First-principles data

Q: What does WC give for nickel trialuminide (Pmmm) ((010) biaxial strain, ε = -2.4%)?
A: The calculated VBM–CBM gap is 0.00 eV.
Experimentally, unstrained NiAl3 (Pnma) has a band gap of 0 eV (metallic, no gap).

Q: What does r²SCAN+D3(BJ)-ATM give for CrB-type molybdenum monoboride (-0.8% uniaxial strain parallel to [010])?
A: The calculated VBM–CBM gap is 0.00 eV.
In the lab, unstrained MoB (β, Cmcm) shows a band gap of 0 eV (metallic, no gap).

Q: What does GAM give for ordered Hg₀.₇₅Mg₀.₂₅Te (R3m)?
A: The volume per atom is 38.5 Å³ per atom.

Q: What does rev-vdW-DF2 give for Pb₂SnS₃ (Amm2) (-1.5% uniaxial strain parallel to [001])?
A: The calculated minimum direct band gap is 0.806 eV.

Q: What does HSE06+D3(BJ) give for Lu₂Br₅ (P2₁/m) (-3% uniaxial strain parallel to [010]) (remark: doubtful: the average over energy may be far from the value at the Fermi level itself, and can even change the other way)?
A: The electronic density of states near the Fermi level (within about 0.4 eV) is 0.325 states/eV per atom.

Q: What does TPSS give for MnGa2Se4 (I-4)?
A: The net magnetization is 0.71 Bohr magnetons per atom.

Task: estimate the HSE06 result for Nb₂Co₃Cu (R-3m) ((10-10) biaxial strain, ε = -2%).
Answer: calculated VBM–CBM gap 0.00 eV

Task: estimate the r2SCAN result for A15 Nb₃Te.
Answer: electronic density of states near the Fermi level (within about 0.2 eV) 0.493 states/eV per atom

Task: estimate the HSE06 result for Ti₂N₂O (Cmc2₁).
Answer: calculated VBM–CBM gap 3.26 eV

Q: What does EAM (force field) give for TiW₂Mo₄Al (R3m) (R3m configuration, 50% heteroatomic pairs)?
A: The volume per atom is 16.2 Å³ per atom.

Task: estimate the r²SCANh result for C₄H₁₂Sb₁₀S₈ (P-1) (at 2 GPa) (remark: doubtful: differences from other cells or methods may come from unequal k-meshes, smearings or other settings).
Answer: calculated VBM–CBM gap 1.40 eV

Task: estimate the HSE06+D3(BJ) result for ordered NbPtS₃.₅Te₀.₅ (Pm).
Answer: calculated minimum direct band gap 1.125 eV